Calculated properties

GaAs, interstitial boron, charge +1 by r2SCAN => distance from B to Ga (the nearest Ga) 1.95 Å, stretching force constant between B and Ga (the nearest Ga) 15.0 eV/Å², distance from B to As (the 3 nearest As) 2.13 Å, stretching force constant between B and As (the 3 nearest As) 5.6 eV/Å²